Calculated properties

Crystal & Space group & Case & Theory & Remark & Result \\
\hline
atomic O on the stepped Rh(211) surface & - & the most weakly bound atom of an adsorbed layer of 5.6 O atoms/nm² (4 per cell), with the others left on the surface, most stable site & rev-vdW-DF2 & - & height of O above the clean surface's top atoms 0.39 Å; distance from O to the nearest Rh 1.94 Å; distance from O to the nearest other O of the layer 3.73 Å; Bader charge of O -0.78 e \\
Sr/Sn co-substituted wurtzite GaN with cation-site fractions of 16.7% Sr and 16.7% Sn & - & cell and ions relaxed to zero stress, single Ga₃₂Sr₈Sn₈N₄₈ SQS cell & r2SCAN+rVV10 & not checked against measurements; the gap is narrow, which makes responses unsure; linear only in small strains & longitudinal sound speed along c at open circuit 6.28 km/s \\
Al7BN8 & Cm & Ir on B's site, an ordered alloy, with the pure elements as reservoirs & r2SCAN with HSE06 band edges & not converged with the cell's size; not checked against measurements & formation energy with Fermi level in mid gap 4.39 eV; most stable charge with Fermi level in mid gap 0.00 e \\
supported Ta_3 cluster on the θ-TaN(0001) surface with a complete NH layer in the next N positions & - & minimum-energy geometry found, adsorbate–surface reaction allowed & RPBE & the same calculation in r2SCAN+rVV10 missed its lab check; it reacts with the surface, and a lower structure may well be missing; an idealized termination & binding energy per atom against isolated adatoms (positive if bound) 0.21 eV; energy per atom relative to the bulk metal -0.48 eV \\
HfO₂ in the tetragonal P42/nmc structure with Ba replacing 6.25% of the cations, charge-balanced by vacancies on 3.12% of the O sites & - & on a (001) polar-phase template at -2% epitaxial strain, in its own energetically favored orientation, one Hf₃₀Ba₂O₆₂ quasirandom configuration & r2SCAN+rVV10 & this method missed its lab check; the tetragonal cell is distorted, and is tetragonal only on average & energy relative to the polar Pca21 film 11.5 meV per formula unit \\
hydroxyl-terminated α-Al₂O₃(0001) (15.3 μ-OH/nm²) & - & band of the Si-O stretch of O bonded to two Al and Si (one mode per cell) at the reacting site after the step O-H* + O-SiMe2(NMe2)* → (O)2SiMe2* + HNMe2 (earlier: SiMe2(NMe2)2 binds at O-H and loses NMe2 as HNMe2), 1.4 nm² surface cell & r2SCAN+rVV10 & such values missed their lab check in r2SCAN+rVV10; the product may have lower forms & harmonic wavenumber 990 cm-1; harmonic wavenumber with D in place of H 968 cm-1 \\
perovskite SrHfO3 with 4 Sn for Hf in 8 formula units & - & one quasi-random cell, stress-free, space group P-1 & r2SCAN+rVV10 & not checked against measurements & effective coordination number of Hf 6; largest displacement of Hf from its ideal site 0.00 Å; mean bond length of Sn 2.060 Å; shortest bond of Sn 2.049 Å; effective coordination number of Sn 6; largest displacement of Sn from its ideal site 0.00 Å \\
gaseous CuCp(SMe2) & - & name: (cyclopentadienyl)(dimethyl sulfide)copper & G0W0@ωB97X-D3(BJ)//ωB97X-D3(BJ) & not checked against measurements & binding energy of occupied level 1 (counted from the highest, with levels of like energy grouped) 7.0 eV; binding energy of occupied level 2 (counted from the highest, with levels of like energy grouped) 8.7 eV; binding energy of occupied level 3 (counted from the highest, with levels of like energy grouped) 9.1 eV; binding energy of occupied level 4 (counted from the highest, with levels of like energy grouped) 9.3 eV; binding energy of occupied level 5 (counted from the highest, with levels of like energy grouped) 9.5 eV; binding energy of occupied level 6 (counted from the highest, with levels of like energy grouped) 10.6 eV \\